Task: estimate the r2SCAN ΔSCF result for a hydroxyl's O at interstitial H (charge -1; with two electrons trapped on metals) in amorphous mixed oxide of indium, gallium and zinc in the atomic proportions 5:1:3 (remark: a learned potential made the glass; most sites may ionize in a larger cell; some sites aren't minima in HSE06; most sites include a lasting rearrangement of the glass; most sites are probably less stable than at charge +1).
Answer: scatter (1σ) of the core-level O 1s binding-energy shift (over 16 sites) 0.51 eV

Q: What does r2SCAN ΔSCF give for a hydroxyl's O at interstitial H (charge +1) in non-crystalline InGaZnO4 formed by cooling at 270 kelvin per picosecond (remark: a learned potential made the glass; some sites include a lasting rearrangement of the glass)?
A: The scatter (1σ) of the core-level O 1s binding-energy shift (over 32 sites) is 0.48 eV.